DFT results

interstitial H in amorphous In-Mg-Zn oxide (In:Mg:Zn = 3:1:2)
functional: HISS
remark: a learned potential made the glass; not checked against measurements
site-to-site standard deviation of the charge transition level ε(+1/-1) with the -1 state restricted to the hydride: 0.27 eV

amorphous Ga-Zn mixed oxide with a molar Ga-to-Zn ratio of 1:5, O atom (bonded to 4 Zn at 1.94 to 2.09 Å), pristine structure from quench run 3
functional: HSE06 on r2SCAN geometries
remark: such values missed their lab check; a learned potential made the glass
nuclear quadrupole coupling constant C_Q of ¹⁷O: -2.62 MHz